Calculated properties

Compound; System; Method; Remark; ¹¹⁵In quadrupolar coupling constant C_Q [MHz]
a-InGaZnO4 obtained at a quenching rate of 270 K ps⁻¹; In atom (bonded to 5 O at 2.08 to 2.21 Å), quenched sample no. 1, free of defects; LAK on r²SCAN geometries; "such values missed their lab check, which had only other elements; a learned potential made the glass"; 181